DFT results

- NaLi2Cu3N2 (space group C2), temperature: 300: r2SCAN κ_L,max/κ_L,min at 300 K (r2SCAN, BTE) 1.59, r2SCAN-BTE orientationally averaged lattice thermal conductivity at 300 K in the isotopically pure limit 3.97 W m-1 K-1, proportion of κ_L due to wave-like phonon tunnelling at 300 K (Boltzmann equation, r2SCAN) 5 %, r2SCAN BTE 4ph share of heat-carrying phonon scattering at T = 300 K 8 %
- CaZnOS (space group P63mc): r2SCAN κ_L,max/κ_L,min at 300 K (r2SCAN, BTE) 1.27, lattice contribution to the thermal conductivity along the least conducting axis at 300 K, calculated by solving the BTE with the r²SCAN functional 6.01 W m-1 K-1, mean ratio of phonon line width to phonon frequency at 300 K (DFT-BTE, r2SCAN) 1.7 %, κ_L along the highest-κ direction at 300 K (r2SCAN, BTE) 7.63 W m-1 K-1, Λ_50 at 300 K (phonon BTE, r2SCAN) 24.3 nm, r2SCAN-BTE orientationally averaged lattice thermal conductivity at 300 K in the isotopically pure limit 7.23 W m-1 K-1